We ran RPBE//rev-vdW-DF2 on the reaction Rh(cod)(Cp)* → Rh(cyclo[CH2CH2CHCHCH2CHCHCH])(Cp)* + H* on Rh(111) precovered with 3.8 NH per nm² (1.57 nm² cell, cod: 1,5-cyclooctadiene) (remark: the reactant is unbound in this method, so this means little) and found that its activation energy from the adsorbed reactant is 1.13 eV. When the reaction O-H* + P(NMe2)3 → O-P(NMe2)2* + HNMe2 (first ligand exchange) on alpha-cristobalite SiO₂ (101) surface, single silanol coverage 4.9 /nm² (1.63 nm² cell) is calculated with ωB97M-V//r2SCAN+rVV10 (remark: r2SCAN+rVV10 missed its lab check on barriers), the activation energy with respect to the adsorbed reactant is 1.25 eV, the ΔE_TS with reactants at infinite separation as reference is 0.33 eV, the backward barrier from an intermediate is 1.43 eV and the overall energy barrier including desorption (largest rise from any state to a later one) is 1.25 eV. When the reaction Mo(CO)5* + H2 → Mo(CO)4(H2)* + CO on amorphous Si3N4 with 4.3 NH2 and 4.3 NH per nm², carrying the product of Mo(CO)6 → Mo(CO)5* + CO (1.16 nm² cell, gas at 10 Pa) is calculated with transition-state theory on ωB97M-V//r2SCAN+rVV10 (remark: not checked against measurements; its edge-sharing tetrahedra may be unusually reactive; one patch of a glass that a learned potential made; the ligand could probably leave far faster unaided; the slab has a lower form), the log10 k_fwd (k_fwd in s⁻¹, adsorbed reactant) at 250 °C is 2.0. We ran DD-r2SCAN on the gallium-manganese pair (Ga_Si–Mnᵢ) in diamond cubic Si in Fd-3m (in its lowest form at each charge) and found that its P_min (q = +1, E_F at VBM), lowest principal value of the elastic dipole tensor P_ij (P > 0 for expansion) is 6.7 eV, its middle principal elastic dipole moment at charge +1, Fermi level at VBM (sign convention: positive expands the crystal) is 6.7 eV and its largest eigenvalue of the defect force-dipole tensor at charge +1, with the Fermi level at the valence band edge (positive when the defect expands the lattice) is 8.2 eV. We ran ωB97M-V//ωB97X-D3(BJ) on gaseous TiCpBr2 (name: dibromo(cyclopentadienyl)titanium) and found that its Ti 3d character of the vertically ionized orbital is 85 %, its Ti 4s character of the vertically ionized orbital is 6 %, its proportion of the orbital vacated on vertical ionisation lying outside the occupied shells of the free atoms is 5 % and its rms radius of the hole orbital for vertical ionization is 1.2 Å. When a Ga atom (bonded to 4 O; 2.75 Å from the defect) at an O vacancy (charge +2; the missing O was bonded to 2 In, 1 Ga and 1 Zn; nearest metals Zn at 2.5 Å, In at 2.5 Å, Ga at 2.7 Å, In at 2.8 Å and Zn at 3.1 Å) in amorphous-phase InGaZnO₄ is calculated with r2SCAN meta-GGA (remark: not checked against measurements; a learned potential made the glass; without the cell's charged background, about 0.2 eV higher per unit of positive charge; with the core hole its sign may differ), the initial-state Ga 1s binding energy relative to the average for gallium in the defect-free film is 0.00 eV and the Ga 1s BE shift (initial state only, same atom, defective minus pristine) is -0.07 eV. We ran r2SCAN-D4/SMD//B3LYP-D4 with 12 explicit outer waters on the solution-phase exchange [VO(O₂)(OH)₂]⁻ + H₂O₂ ⇄ [VO(O₂)₂(H₂O)]⁻ + H₂O (solvent: water) (ligand, in any protonation state: peroxide) (remark: not checked against measurements, and ωB97M-V/SMD's mean absolute error on binding constants is 1.8 log units) and found that its log10 equilibrium constant (25 °C) is 10.7. When the carbon-hydrogen pair (C_O–Hᵢ) in monoclinic ZrO₂ (charge 0, spin 1/2, on the O site with 3 Zr at a mean 2.09 Å, about C1 symmetry, nucleus: O with 4 Zr at 2.16 to 2.27 Å, 2.88 Å from the atom with the most spin) is calculated with HSE06 hybrid DFT (remark: this charge is never the stable one), the ¹⁷O A-tensor eigenvalue of smallest magnitude is -7.70 MHz, the oxygen-17 hyperfine interaction tensor eigenvalue with the middle absolute value is -7.71 MHz, the ¹⁷O principal hyperfine coupling constant (largest in magnitude) is -20.4 MHz and the core contribution to the ¹⁷O Fermi contact term is 3.21 MHz. We ran CCSD(T)//ωB97X-D3(BJ) on the gas-phase ion-pair formation e⁻ + ZrEtCl → ZrEt⁺ (rearranged) + Cl⁻ + e⁻ (remark: not checked against measurements; a ground state's spin is unsure) and found that its thermodynamic energy threshold E_thr at 0 K is 7.62 eV. We ran HSE06 on r2SCAN+rVV10 geometries on rocksalt-structured GaN with 25% of its cation sites taken by Zn and 25% by Hf (stress-free, one quasi-random Ga24Zn12Hf12N48 cell) (remark: the same calculation in r2SCAN+rVV10 missed its lab check) and found that its total energy relative to the wurtzite structure is 401.0 meV per formula unit. When the gas-phase dissociation CF3COMe → CF3C(O)CH2 + H (parent molecule: 1,1,1-trifluoroacetone) is calculated with r2SCAN-D4//ωB97X-D3(BJ) (remark: not checked against measurements), the D_0 is 3.83 eV. When the reaction CHCHCH* → C2H2* + CH* on Si-terminated MnP-type RhSi(011) (axes b < a < c) is calculated with optB88-vdW//rev-vdW-DF2 (remark: the same calculation in rev-vdW-DF2 missed its lab check), the activation energy from the adsorbed reactant is 2.13 eV. When a Ga atom (bonded to 5 O at 1.85 to 2.07 Å) in non-crystalline In–Ga–Zn oxide with [In]:[Ga]:[Zn] = 1:3:2 (defect-free, quenched sample 1) is calculated with LAK on r2SCAN geometries (remark: such values missed their lab check; a learned potential made the glass), the ⁷¹Ga quadrupolar coupling constant C_Q is 12.0 MHz. When an O atom (neighbours Zn at 1.96 Å (which has 4 O), In at 2.05 Å (4 O), In at 2.14 Å (5 O); 2.45 Å from the defect) at an O vacancy (charge +2; the missing O was bonded to 2 In and 1 Ga; nearest metals In at 2.2 Å, Ga at 2.5 Å, In at 2.5 Å, Zn at 3.4 Å and In at 3.9 Å) in non-crystalline In–Ga–Zn oxide with [In]:[Ga]:[Zn] = 1:1:2 is calculated with r2SCAN with half a core hole (remark: such values missed their lab check; a learned potential made the glass; includes a lasting rearrangement of the glass), the E_onset(with defect) − E_onset(without defect) for the same atom's O K-edge absorption is -0.14 eV and the ΔE_centroid (O K-edge XAS, relative to the same atom without the defect) is -0.16 eV. We ran B2GP-PLYP-D3(BJ)//ωB97X-D3(BJ) on the gas-phase dissociative ionization e⁻ + TiH3 → TiH2 + H⁺ + 2 e⁻ (remark: not checked against measurements) and found that its thermodynamic energy threshold E_thr at 0 K is 16.04 eV. We ran ωB97M-V//ωB97X-D3(BJ) on the SbOCl⁺ + Cl + 2e⁻ channel in electron ionization of gaseous SbOCl₂ (remark: not checked against measurements) and found that its thermodynamic energy threshold E_thr at 0 K is 11.71 eV. We ran PBE0-D3(BJ)//ωB97X-D3(BJ) on the gas-phase dissociative ionization e⁻ + SiMe3(NEt2) → SiMe3 + NEt2⁺ (rearranged) + 2 e⁻ (remark: not checked against measurements) and found that its thermodynamic energy threshold E_thr at 0 K is 8.97 eV. When the gas-phase reaction SiI3N(C(CH3)(NCH3))(CH3) → CH3NC(CH3)NCH2 + SiHI3 is calculated with RPBE//PBE0-D3(BJ) (remark: not checked against measurements), the molar enthalpy of reaction at 298 K is 141.3 kJ mol⁻¹. We ran harmonic transition-state theory on optB88-vdW//rev-vdW-DF2 on the bond-breaking step that turns adsorbed CH₃N(CH₂)CHCHNCH₃ into adsorbed CH₃N(CH)CHCHNCH₃ plus hydrogen adatom on Co/Si-terminated CoSi(100) (remark: the same calculation in rev-vdW-DF2 missed its lab check on barriers) and found that its log10 of the rate constant of the forward reaction in s⁻¹ at 200 °C is 8.2, its log10 of the rate constant of the forward reaction in s⁻¹ at 300 °C is 9.2, its log10 of the rate constant of the forward reaction in s⁻¹ at 400 °C is 9.9 and its log10 of the reverse rate constant in s⁻¹ at 300 °C, per site at unit coverages is 9.1. We ran PBEsol on rescaled r2SCAN geometries on the Al-C pair (Al on Mo's site and interstitial C) in Mo in Im-3m (108-site supercell) (remark: not checked against measurements; the interaction reaches far, so further shells and periodic images may matter; only an order of magnitude, with no vibrational entropy) and found that its equilibrium log₁₀[c_pair/(c_1 c_2)] in dilute solution at 100 °C (c_1 and c_2 for unpaired atoms, all concentrations per host atom) is 5.8 and its equilibrium log₁₀[c_pair/(c_1 c_2)] in dilute solution at 400 °C (c_1 and c_2 for unpaired atoms, all concentrations per host atom) is 3.4. When the electron-induced cleavage of a free HfCl₄(CO) molecule into neutral HfCl₄, the CO⁺ fragment ion and 2 outgoing electrons is calculated with r2SCAN-D4//ωB97X-D3(BJ) (remark: not checked against measurements), the thermodynamic energy threshold E_thr at 0 K is 14.11 eV. When the ligand transfer Cl* + CF3COOH → CF3COO* + HCl, which hands CF3COO to a top Cu atom (originally bonded to 3 Cl) on CuCl(110) (1.60 nm² cell) is calculated with rev-vdW-DF2//r2SCAN+rVV10 (remark: not checked against measurements; the ligand ends on another atom; the whole slab distorted, so it may not be the real surface), the energy of the separated products relative to the separated reactants is 0.61 eV. When the reaction of H₂O₂ with Sn(OH)₃–OSn(OH)₃ (model compound for SnO₂) in water that cleaves the Sn–O linkage but not the reagent's O–O bond (3 further explicit waters, etchant at 1 mol/L, a path on which the metal first binds the new group) is calculated with ωB97M-V/SMD//B3LYP-D4 (remark: this method missed its lab check; includes the metal's uptake of water; the metal may hold too few waters; forms with a further bridge, which can be much lower, were left out), the Gibbs free energy of the reactant complex relative to the separated reactants at 25 °C is -76.6 kJ mol⁻¹, the free energy of the Sn–O bond-forming transition state TS1 relative to the isolated reactants at 25 °C is -35.0 kJ mol⁻¹, the ΔG for forming the first intermediate, with the bond unbroken and a new non-water ligand on the metal, from the separate reactants at 25 °C is -75.6 kJ mol⁻¹, the ΔG‡(TS2, H transfer) measured from the separated reactants at 25 °C is -50.4 kJ mol⁻¹, the relative Gibbs energy ΔG of INT2 (bond uncleaved, incoming non-water group bound to the metal, 25 °C, separated reactants as zero) is -70.2 kJ mol⁻¹ and the Gibbs energy ΔG of the Sn–O bond-breaking transition state TS3 at 25 °C referenced to infinitely separated reactants is -27.4 kJ mol⁻¹. When a rhodium-on-tungsten substitution in 2H-WSe₂ (with the pure elements as reservoirs) is calculated with HSE06 hybrid DFT (remark: a hybrid suits this metal reservoir poorly; not checked against measurements), the defect formation energy E^f for a mid-gap Fermi level is 2.66 eV, the q minimizing the formation energy E_f(q) at E_F = E_g/2 above the VBM is 0.00 e, the E_form at the VBM (q = +1) is 2.17 eV, the E_form at the VBM (q = 0) is 2.66 eV, the E_form at the VBM (q = -1) is 3.44 eV and the E_form at the VBM (q = -2) is 4.89 eV. When the reaction Ir(acac)3(g) + 69/4 O2(g) → Ir(s) + 15 CO2(g) + 21/2 H2O(g) (acac: acetylacetonate) is calculated with rev-vdW-DF2 (remark: this method missed its lab check, putting depositions too far uphill), the ΔE_rxn (electronic) is -71.20 eV, the Gibbs free energy of reaction at 200 °C and 1 bar partial pressure of each gas is -75.68 eV, the Gibbs free energy of reaction at 300 °C and 1 bar partial pressure of each gas is -76.65 eV and the Gibbs free energy of reaction at 400 °C and 1 bar partial pressure of each gas is -77.62 eV. We ran DD-RSH-CAM on an oxygen-on-fluorine substitution in rutile MgF₂ in P4₂/mnm and found that its d_min(O–Mg), q = +1 is 2.15 Å, its off-center displacement of O (charge state +1) is 0.42 Å, its d_min(O–Mg), q = 0 is 2.03 Å, its off-center displacement of O (charge state 0) is 0.02 Å, its d_min(O–Mg), q = -1 is 1.85 Å and its off-center displacement of O (charge state -1) is 0.01 Å. When In on Hf's site in monoclinic HfO2 in P21/c (net spin 2 μB at charge +1 and 1 μB at charge 0) is calculated with HISS (remark: the same atoms are lower as another defect; the host also self-traps holes; from an extrapolated curve; such barriers missed their lab check, and real ones can be far lower), the classical h⁺ capture barrier (CCD curve crossing, q_initial = 0) is 0.04 eV and the hole capture barrier from Marcus theory (initial charge state 0) is 0.04 eV. We ran HSE06 hybrid DFT on a titanium-site vacancy in rutile (TiO₂) (charge 0, spin 1, about C1 symmetry, nucleus: Ti with 6 O at 1.75 to 2.41 Å, 3.12 Å from the atom with the most spin) (remark: the state is in doubt) and found that its isotropic hyperfine parameter a for ⁴⁷Ti is -0.37 MHz, its ⁴⁷Ti anisotropic hyperfine coupling b (A∥ = a + 2b) is -0.65 MHz, its e²qQ/h of ⁴⁷Ti is 46.5 MHz, its EFG asymmetry parameter η is 0.70, its spin density integrated over the atom's Voronoi cell is 0.007 electrons and its site-projected net spin of p character (PAW sphere) is 0.003 electrons. When the reaction [C4H10O3P]* + MoO2Cl2 → Cl* + [C4H10O3P]MoO2Cl* at a full inhibitor layer of butylphosphonic acid (bound by BuPO3H2 → PC4H10O3* + ½ H2; 5.4 per nm²) on bare Cu(111) (1.48 nm² cell, gas at 10 Pa) is calculated with transition-state theory on r2SCAN+rVV10 (remark: not checked against measurements; a chelated product may be lower; a higher saddle may lie on the way; from a constrained structure, not a true saddle; the top may be a constrained point on the way into the layer; with estimated vibrations), the log10 of the rate constant of the reverse reaction in s⁻¹ at 400 °C is 5.3. When the reaction Li(CH3CN)* + F* → Li vacancy + LiF(CH3CN)(g) at a top Li atom (originally bonded to 5 F) on LiF(100) (1.18 nm² cell) is calculated with HSE06-D3(BJ)//r2SCAN+rVV10 (remark: not checked against measurements), the E_des of the etch product is 3.76 eV. When [1-210]-tilt (10-16) symmetric grain boundary in hexagonal close-packed rhenium is calculated with r2SCAN meta-GGA (remark: may depend on the cell's size), the r_void,max (void center to nearest nucleus) is 2.08 Å. We ran ωB97M-V//ωB97X-D3(BJ) on gaseous IrCl(NH2) (name: amidochloroiridium) (remark: a ground state's spin is unsure) and found that its change in cation energy upon geometry optimization from the neutral structure is -0.17 eV.